Simulation summary

## orthorhombic BiCuTiO4 [Pca21, no. 29]
r²SCAN+rVV10 results
formation energy per atom: -1.98 eV/atom

## monoclinic InVO4 [P21, no. 4]
DFT (r2SCAN) results
ρ: 6.03 g/cm^3
decomposition energy ΔE_d (compound minus competing phases): 174 meV per atom
cohesive energy of the solid: 5.16 eV/atom
experiment: InVO4 (phase not stated): density 4.61 g/cm³ (crystalline phase)

## Zr3Ta14Mn13 [P4/mmm], double counting: fixed, bands: r2scan, kelvin: 600
r²SCAN+DMFT at 600 K with a fixed double counting, paramagnetic results
theoretical paramagnetic-phase band gap from dynamical mean-field theory: 0.0 eV
DMFT mass enhancement 1/Z: 1.06
linear specific-heat coefficient γ (DMFT, per f.u.): 30.0 mJ/(mol K²)
DMFT long-time local moment along one axis in the paramagnetic state, maximum over sites: 0.08 μ_B
largest instantaneous local magnetic moment along one axis from DMFT: 1.66 μ_B

## monoclinic Bi2CrSbS6 [P21/m, no. 11]
r²SCAN+rVV10 results
mean atomic volume: 23.4 Å^3/atom

## Sc4AlN5 [P3m1]
DFT (r2SCAN) results
ρ: 4.10 g/cm^3
decomposition energy ΔE_d (compound minus competing phases): 39 meV per atom
cohesive energy of the solid: 6.40 eV/atom
DOS(E_F): 0.06 per eV per atom

## Hf2TeSe [P-6m2], (11-21) surface
DFT (r2SCAN) results
surface formation energy: 1.29 J m-2

## Al4SiC2 [Pm]
DFT (r2SCAN) results
ρ: 2.87 g/cm^3
decomposition energy ΔE_d (compound minus competing phases): 84 meV per atom
cohesive energy of the solid: 4.97 eV/atom
DOS(E_F): 0.16 per eV per atom

## cubic La2ZnIn [Fm-3m, no. 225]
DFT (r2SCAN) results
ρ: 6.48 g/cm^3
decomposition energy ΔE_d (compound minus competing phases): 31 meV per atom
cohesive energy of the solid: 3.41 eV/atom
DOS(E_F): 0.96 per eV per atom

## orthorhombic MgBeAl2O4F2 [Pnma, no. 62]
DFT (r2SCAN) results
net magnetization: 0.00 μ_B/atom

## GeBN2Cl [P1]
r²SCAN+rVV10 results
ρ: 2.84 g/cm^3
decomposition energy ΔE_d (compound minus competing phases): 41 meV per atom
cohesive energy of the solid: 5.15 eV/atom

## MgB3N3Se [P-1]
derived from diffusion Monte Carlo on cohesion (with LDA's fixed nodes) and from the RPA on formation and cohesion (on r²SCAN's orbitals) results
RPA underbinding in the cohesive energy: 0.31 eV/atom

## tetragonal ordered Hg0.5Cd0.5SiP2 [I-4, no. 82], (101) facet
r²SCAN+rVV10 results
surface formation energy: 0.95 J m-2

## MgFe4P2 [Pnnm]
DFT (r2SCAN) results
mean atomic volume: 12.6 Å^3/atom

## tetragonal HfPdAuAl [P42/mmc, no. 131], non-spin-polarized
DFT (r2SCAN) results
modulus of rigidity (G): 16.9 GPa
elastic modulus: 49.1 GPa

## ScMoSbO6 [Pbca]
r²SCAN+rVV10 results
mean atomic volume: 13.0 Å^3/atom

## triclinic MnNbO3 [P-1, no. 2]
r²SCAN+U results
mean atomic volume: 11.8 Å^3/atom

## orthorhombic Na3GaAs2 [Ibam, no. 72]
DFT (r2SCAN) results
theoretical band-gap energy: 1.23 eV

## monoclinic Co2RuBe3 [C2/m, no. 12], (112) facet
DFT (r2SCAN) results
surface formation energy: 2.57 J m-2

## triclinic Ag4PtSe3 [P-1, no. 2]
r²SCAN+rVV10 results
ρ: 9.10 g/cm^3
decomposition energy ΔE_d (compound minus competing phases): 43 meV per atom
cohesive energy of the solid: 3.53 eV/atom

## tetragonal ordered Cs0.5Rb0.5Cu2F6 [I-4m2, no. 119], (112) facet
r²SCAN+rVV10 results
remark: perhaps lowered by a distortion
surface formation energy: 0.59 J m-2

## monoclinic Mn2Al9 [P21/c, no. 14]
DFT (r2SCAN) results
K_0: 92 GPa

## tetragonal YSc2Ge [P42/n, no. 86]
DFT (r2SCAN) results
site magnetic moment (max.): 0.28 μ_B
μ_0M_s: 0.00 T
unsigned degree of spin polarisation at E_F: 0.00 %
E(lowest non-FM order) − E(FM): -4 meV per magnetic atom

## tetragonal Ba3Ni2O6 [I4/mmm, no. 139]
DFT (r2SCAN) results
formation energy per atom: -2.05 eV/atom

## Ti2RuO6 [Cmmm]
r²SCAN+U results
net magnetization: 0.00 μ_B/atom

## trigonal LaSn3Si3 [P-3, no. 147]
DFT (r2SCAN) results
net magnetization: 0.00 μ_B/atom

## AlB2-type ZrB2 [P6/mmm]
DFT (r2SCAN) results
ρ: 6.07 g/cm^3
decomposition energy ΔE_d (compound minus competing phases): -279 meV per atom
cohesive energy of the solid: 7.09 eV/atom
DOS(E_F): 0.09 per eV per atom
experiment: density 6.1 g/cm³ (pore-free), cohesive energy 484.15 kcal/mol (derived from the formation enthalpy)

## rhombohedral SrBiMnFeO6 [R3, no. 146], (01-15) facet
r²SCAN+U results
remark: may be polar
surface formation energy: 1.17 J m-2

## monoclinic YScMnNiIr [Cc, no. 9]
DFT (r2SCAN) results
ρ: 7.97 g/cm^3
decomposition energy ΔE_d (compound minus competing phases): 70 meV per atom
cohesive energy of the solid: 5.19 eV/atom
DOS(E_F): 0.72 per eV per atom

## B6As [R-3m]
r²SCAN+rVV10 results
mean atomic volume: 9.2 Å^3/atom

## tetragonal FeNi2Pt2 [P4/m, no. 83]
DFT (r2SCAN) results
net magnetization: 1.14 μ_B/atom

## Ba2WS5 [C2/m]
DFT (r2SCAN) results
net magnetization: 0.00 μ_B/atom

## cubic Zn4MoN4 [P-43m, no. 215]
DFT (r2SCAN) results
mean atomic volume: 12.1 Å^3/atom